[DFT-HSE06] gallium monoarsenide, cobalt dopant on a gallium site (Co_Ga), charge -1, spin 3/2, about Td symmetry, nucleus: As with 1 Co at 2.42 Å and 3 Ga at 2.43 Å, 2.42 Å from the atom with the most spin, mean of 4 alike (remark: the isotropic part lacks core polarization; in a test radical the isotropic part was over 25% off the all-electron value): smallest-magnitude principal value of the ⁷⁵As hyperfine tensor = 40.4 MHz, intermediate-magnitude principal value of the ⁷⁵As hyperfine tensor = 40.4 MHz, arsenic-75 hyperfine tensor eigenvalue with the largest absolute value = 45.8 MHz
[HSE06-D3(BJ)//r2SCAN+rVV10] hydroxylated monoclinic HfO2(-111) with 2.3 terminal and 2.3 bridging OH/nm², reaction O-Hf(OtBu)3* + H2O → O-Hf(OH)(OtBu)2* + tBuOH (co-reactant's ligand exchange; following O-H* + Hf(OtBu)4 → O-Hf(OtBu)3* + tBuOH; the grafted Hf is bonded to two O of the surface), 1.31 nm² simulation cell (remark: not checked against measurements): adsorption energy prior to reaction, negative for binding = -1.27 eV, E(separated products) − E(separated reactants) = -0.15 eV, reaction energy from separated reactants to adsorbed products, before desorption = -1.43 eV, E_des (product) = 1.29 eV
[RPBE//r2SCAN+rVV10] fluorinated m-ZrO2(-111) with 18.0 F/nm², ligand transfer F* + SiCl3(CH3) → Cl* + SiFCl2(CH3), which hands Cl to a top Zr atom (originally bonded to 5 F and 3 O), in-plane supercell area: 1.33 nm2 (remark: not checked against measurements; the starting site has a lower form; the surface is metastable, as it has a lower form): pre-reaction adsorption energy, negative for a bound state = 0.33 eV, energy of reaction between the separated reactants and the separated products = 0.10 eV, reaction energy from the separated reactants to the adsorbed products, before desorption = 1.49 eV, reaction energy of the product desorption step = -1.39 eV
[LAK with a full core hole on r2SCAN geometries] amorphous In-Ga-Zn oxide (In:Ga:Zn = 1:2:1), O atom (neighbours Ga at 1.82 Å (which has 4 O), Ga at 1.84 Å (5 O), Ga at 2.08 Å (5 O)), defect-free, quenched sample 6, 1 eV broadening, energy scale calibrated to ZnO's measured peak (remark: not checked against measurements; a learned potential made the glass): O K-edge absorption cross section at the 1st of 2 peaks = 1.18 Mb, cross section at the 2nd of 2 maxima in the O K-edge NEXAFS = 0.40 Mb
[DD-r2SCAN] zinc-blende SiGe (F-43m), complex of a phosphorus dopant on a germanium site and the silicon vacancy (P_Ge–V_Si), ordered compound, not a random alloy, M_tot(q = +1) = 0 μB, M_tot(q = 0) = 1 μB: (+/0) CTL above the VBM = 0.08 eV, donor ionization energy (+/0) = 1.02 eV
[TASK on r2SCAN geometries] InP (F-43m) with 6.25% of the P atoms replaced by N (1.2×10²¹ cm⁻³), non-SOC calculation, ordered array of charge-neutral dopants, undoped r2SCAN+rVV10 cell parameters (remark: not checked against measurements): number of free carriers per dopant atom in the host bands = 0.00
[r2SCAN+rVV10 on rescaled PBEsol geometries] elemental rhodium (Fm-3m), (3 3 -1) face, unreconstructed (110) vicinal (remark: not checked against measurements; run without spin, though a magnetic state lies lower): work function φ = 4.79 eV
[PBEsol at r2SCAN's lattice] 4H-carborundum, complex of a phosphorus dopant on a carbon site and a phosphorus dopant on a silicon site (P_C–P_Si), 4H polytype, charge 0, Cs symmetry, local vibrational mode: the highest of 3, mostly of atoms other than the defect's P, in a phonon gap (remark: its lab check passed, but had no case like this): harmonic frequency = 712 1/cm
[r2SCAN ΔSCF on r2SCAN+rVV10 geometries] Si(111), with one H on each top Si atom, C atom (in C5H3F6O2; bonded to 3 F and C; one of 2 alike) of reacted hexafluoroacetylacetone (enol) (turned into C5H3F6O2 (with H from the slab, on Si)), coverage 0.87 per nm² (remark: not checked against measurements; other products may be lower; less sure, as electrons probably drifted into a level that the hole pulls down): ΔBE(C 1s) relative to the C bonded to 3 F and C in gaseous hfacH, average of 2 such atoms = -1.88 eV, final-state (screening) part of the C 1s shift (relative to C bonded to 3 F and C in gaseous Hhfac, a mean over 2 such atoms) = -1.04 eV
[LAK ΔSCF on r2SCAN geometries] amorphous InGaZnO_x (In/Ga/Zn molar ratio 5/1/6), In atom (neighbours O at 2.02, 2.05, 2.06, 2.22 and 2.30 Å; nearest metal Zn at 2.84 Å; 3.43 Å from the defect) at an O vacancy (charge +2; the missing O was bonded to 2 In and 2 Zn; nearest metals In at 2.2 Å, Zn at 2.5 Å, Zn at 2.5 Å, Zn at 2.9 Å and Zn at 3.2 Å) (remark: not checked against measurements; a learned potential made the glass; includes a lasting rearrangement of the glass; without the cell's charged background, about 0.2 eV higher per unit of positive charge): ΔE_B(In 3d) with respect to the pristine-film In average = 0.20 eV
[r2SCAN+rVV10] substrate-free ZrO2 film with a thickness of 6 cation layers, cut parallel to the (100) plane of the polar Pca21 crystal, c as the polar axis, adsorbate-free 1×2 supercell of area 51 Å² containing 2 In_Zr and 1 V_O, dopants in the first cation layer from the surface (remark: not checked against measurements; the doped film is only metastable): E_sol(In) per In, bixbyite In2O3 absorbed, monoclinic ZrO2 expelled = 0.275 eV per In, doping-induced change in the vacuum level difference (dopant-side surface minus opposite surface) = -0.02 eV
[rev-vdW-DF2//r2SCAN+rVV10] HCOOH on hydroxylated bixbyite In2O3(111) with 3.4 bridging OH per nm², coverage 0.56 per nm², reacted: split into CHO2 (on In) and H (on O), 1 O-H bond opened (remark: not checked against measurements; other products may be lower): reaction energy for chemisorption from the gas, with reaction at the surface (negative = exothermic) = -1.40 eV
[r2SCAN-D4/SMD//B3LYP-D4] neutral aqueous hydrolysis of In(OH)F(H2O)–OIn(OH)2(H2O) (a cluster mimicking In2O3) at the In–O bond, neat H₂O, hydrolytic route, 3 added explicit H₂O (remark: this method missed its lab check; includes the metal's uptake of water; the metal may hold too few waters; forms with a further bridge, which can be much lower, were left out): G_rel of the reactant complex (RC) at 25 °C, with the infinitely separated reactants set to zero = -73.5 kJ/mol, relative Gibbs free energy of the In–O cleavage TS at 25 °C (separated reactants = 0) = -40.4 kJ/mol, ΔG_PC relative to isolated reactants (T = 25 °C) = -43.7 kJ/mol
[binary-encounter-Bethe (BEB) theory on Hartree-Fock orbitals with an ωB97M-V threshold] gaseous BCl2(iPr-amd), name: dichloro(N,N'-diisopropylacetamidinato)borane (remark: not checked against measurements): total electron-impact ionization cross section at 70 eV = 31.2 Å², total electron-impact ionization cross section at 100 eV = 30.5 Å², total electron-impact ionization cross section at 200 eV = 24.3 Å², total electron-impact ionization cross section at 500 eV = 14.2 Å², total electron-impact ionization cross section at 1000 eV = 8.62 Å²
[LDA on r2SCAN+rVV10 geometries] ferroelectric Pca2_1 Hf0.5Zr0.5O2(001) film sandwiched between N-terminated WN(0001) electrodes under short-circuit conditions, ferroelectric: ordered alloy, 8 cation layers, single domain, electrodes: NiAs-type WN strained to the ferroelectric, interfaces: abrupt, polarization reference: cubic fluorite (remark: not checked against measurements; the electrode is strained by up to 7.2%; the relaxation didn't fully converge; an electrode reconstructed): out-of-plane electric field E_film (negative if opposed to the polarization P) = 10.2 MV/cm
[HSE06 on r2SCAN geometries] amorphous Ga-Zn mixed oxide with a molar Ga-to-Zn ratio of 1:2, Zn atom (bonded to 3 O at 1.88 to 1.95 Å), pristine, quenched model 4 (remark: such values missed their lab check; a learned potential made the glass): zinc-67 quadrupolar coupling C_Q = 52.7 MHz
[r2SCAN+rVV10 with PBEsol's Born charges and ε∞] BaTiO3 with the perovskite structure, (001) film clamped to the lattice of LaNiO3, space group P4mm, pseudocubic axes a ≤ b, single domain at 0 K and fixed strain (remark: this method missed its lab check; the cell is polar, so this may be a frozen ferroelectric's response): through-thickness large-signal dielectric constant κ for a ±1 MV/cm field swing = 16.2, out-of-plane induced polarization at 1 MV/cm = 1.34 μC/cm2, stored energy density at an out-of-plane field of 1 MV/cm = 0.67 J/cm³
[rev-vdW-DF2] bare AlN(10-10), ordered monolayer of the thiol C6H5F9S (R-SH → RS* + H*, R = 1H,1H,2H,2H-perfluorohexyl, H* on a surface anion) (remark: this kind of calculation missed its lab check): coverage Γ of lowest E per molecule (tested at 2.16, 2.59 and 3.24) = 2.16 molecules/nm²
[r2SCAN ΔSCF] amorphous In-Zn mixed oxide with a molar In-to-Zn ratio of 1:2, O atom (neighbours Zn at 1.93 Å (which has 4 O), Zn at 1.96 Å (4 O), In at 2.17 Å (6 O), In at 2.35 Å (6 O)), pristine, quenched model 3 (remark: not checked against measurements; a learned potential made the glass): ΔE_B(O 1s) with respect to the pristine-film O average = -0.16 eV
[r2SCAN ΔSCF on HSE06 geometries] amorphous SiO2 on amorphous InGaZnO4 (model 2), O atom (bonded to 1 Ga at 1.82 Å, 1 Zn at 1.98 Å and 1 In at 2.05 Å; 2.1 Å from the defect's centre; 1.8 Å into the amorphous InGaZnO4 from the interface) at a Ga vacancy with added H (charge -2; 1.1 Å into the amorphous InGaZnO4 from the interface) in a stack (remark: atoms' shifts narrowly missed their lab check; one small model of the interface; includes a wider rearrangement of the stack; atoms move off their sites): O 1s core-electron binding energy shift (ΔCEBE), zeroed at the interior average of the amorphous InGaZnO4 film without the defect = -1.09 eV
[DFT-r2SCAN] ScAl7N8 (Cm), potassium interstitial defect (K_i), atomically ordered alloy (remark: this charge state isn't settled): Q_Bader(K), q = +1 = 0.57 e, Q_Bader(K), q = -1 = 0.53 e
[PBEsol on rescaled r2SCAN geometries] CoSi2 (Fm-3m), cleavage through a sheet of Hf on Co sites in the (111) plane, fluorite-type structure, 2.05 Hf per nm² or 1 per 4 primitive cells of the plane, neutral cell, cut between atomic planes 1.53 Å apart, with Si outermost on both sides (remark: not checked against measurements): change in unrelaxed cleavage energy per Hf atom with respect to the pristine crystal = -0.70 eV, maximum traction under rigid separation (estimated at the r2SCAN peak-traction opening) = 27.7 GPa, relative change in cohesive strength vs. the pure crystal (estimated at the r2SCAN peak-stress separation) = -4.8 %
[HSE06 ΔSCF on r2SCAN+rVV10 geometries] bare β-Si3N4(10-10), C atom (in C5H7O2; bonded to 3 H and C; one of 2 alike) of reacted acetylacetone (enol) (split into C5H7O2 (on Si) and H (on N)), coverage 0.76 per nm² (remark: not checked against measurements; other products may be lower; less sure, as electrons probably drifted into a level that the hole pulls down): core-level C 1s binding-energy shift relative to C bonded to 3 H and C in gaseous Hacac, a mean over 2 such atoms = 0.14 eV
[CCSD(T)//ωB97X-D3(BJ)] gaseous Si(iBu)Cl3, name: trichloro(isobutyl)silane (remark: not checked against measurements): vertical IP = 10.97 eV, adiabatic ionisation energy = 10.06 eV, vertical photodetachment energy of the anion = 2.46 eV
[DFT (LDA)] layered hexagonal ZnO alloyed with Na and In (8.33% and 8.33% of the cation sublattice, respectively), flat layers imposed, fully relaxed Zn40Na4In4O48 supercell, one special quasi-random structure (remark: not checked against measurements): ΔE vs. wurtzite (B4) = 73.2 meV per formula unit
[DD-RSH-CAM] cubic Sc2O3 (Ia-3), interstitial Ta: Ta–O nearest-neighbour bond length for charge +5 = 1.94 Å, Ta–O nearest-neighbour bond length for charge +4 = 1.99 Å, Ta–O nearest-neighbour bond length for charge +3 = 2.05 Å, Ta–O nearest-neighbour bond length for charge +2 = 2.14 Å, Ta–O nearest-neighbour bond length for charge +1 = 2.16 Å, Ta–O nearest-neighbour bond length for charge 0 = 2.19 Å
[RPBE//r2SCAN+rVV10] ScF3(100) surface at a six-coordinate site, reaction Sc(HCOO)* + F* + HCOOH(g) → Sc(HCOO)2* + HF(g) at a top Sc atom (originally bonded to 6 F), in-plane supercell area: 1.62 nm2 (remark: not checked against measurements): ligand uptake energy (negative = exothermic) = 0.64 eV
[DFT-r2SCAN] gallium(III) antimonide (F-43m), relaxed [111] tensile loading at a fixed hydrostatic pressure of 8 GPa, with the pressurized crystal as the stress and strain reference: lowest normal-mode frequency of a small supercell at tensile strain ε = 17.5% (centre-of-mass translations omitted, negative for an unstable mode) = 0.86 THz
[DD-PBE0 + transition-state theory with r2SCAN prefactors] H_i in a-In-W-Zn-O (In:W:Zn = 3:1:2), model 1 (155 atoms/cell) (remark: a learned potential made the glass; the activation energy is too high, to judge by measurements on In-Ga-Zn oxides): log10 defect diffusivity (cm²/s), 100 °C, E_F at conduction band minimum, trapping at q = -1 = -23.6, log10 defect diffusivity (cm²/s), 200 °C, E_F at conduction band minimum, trapping at q = -1 = -18.7, log10 defect diffusivity (cm²/s), 300 °C, E_F at conduction band minimum, trapping at q = -1 = -15.6, log10 defect diffusivity (cm²/s), 400 °C, E_F at conduction band minimum, trapping at q = -1 = -13.4
[harmonic transition-state theory on rev-vdW-DF2] reaction MoO2(acac)2* → MoO2(CH3C(O)CC(CH3)O)(acac)* + H* on Mo(110) precovered with 14.3 Al per nm², 1.75 nm² cell, acac: acetylacetonate (remark: this method missed its lab check on clean surfaces' barriers; the barrier may be too high, as the path starts above the reactants' lowest state; may be too fast, as any rise to the separated fragments isn't counted): base-10 logarithm of the forward reaction rate constant in s⁻¹ at 200 °C = 4.4, base-10 logarithm of the forward reaction rate constant in s⁻¹ at 300 °C = 6.0, base-10 logarithm of the forward reaction rate constant in s⁻¹ at 400 °C = 7.2, log10 of the reactive uptake coefficient per gas-surface collision at T = 300 °C = 0.0
[harmonic transition-state theory on RPBE//rev-vdW-DF2] reaction Si2Cl6* → SiCl2SiCl3* + Cl* on Ni/Si-terminated NiSi(111) precovered with 1.9 (Cp) per nm², periodic surface cell of 1.54 square nanometres (remark: may be too fast, as any rise to the separated fragments isn't counted): log10 of the reactive sticking coefficient at 300 °C, neglecting site blocking by the layer = -18.5
[ωB97M-V/SMD//B3LYP-D4] the aqueous cleavage of the Al-N bond of Al(OH)F(H2O)-NHAl(OH)2(H2O) (a cluster model of AlN) by water, 3 further explicit waters, in pure water, hydrolysis (remark: this method missed its lab check; includes the metal's uptake of water; the metal may hold too few waters; forms with a further bridge, which can be much lower, were left out): electronic energy ΔE of the prereaction complex referenced to the free reactants = -77.4 kJ/mol, electronic energy of the Al–N bond-breaking TS with respect to the isolated reactants = -16.8 kJ/mol, electronic energy of the exit-channel complex relative to the separated-reactant asymptote = -133.8 kJ/mol